DFT results

According to r2SCAN, monoclinic PNO in Cc has a lowest zone-center optical phonon frequency (negative if imaginary) of 223.3 cm-1.